DFT results

[r2SCAN+rVV10] orthorhombic CuSiO₃ in Pmma, magnesium substitutional on silicon (Mg_Si), on 1 of 8 sublattice sites (remark: not the ground state): total spin moment per cell = 6 μ_B, largest local magnetic moment (spin contribution) = 0.702 μ_B
[MS1] Pb2CdSeTe2 in P3m1, (11-20) surface, 6.6 Å film: computed lowest direct bandgap = 0.942 eV
[r2SCAN+rVV10] trigonal BaMnP₂Se₈ in P3̄, (101̄0) surface, 5.3 Å slab: work function φ = 5.5 eV
[LAK] Rb3Na6SbAs2O12 in I222 (remark: doubtful: it includes the strain energy of another functional's geometry): formation enthalpy = -1.9 eV atom⁻¹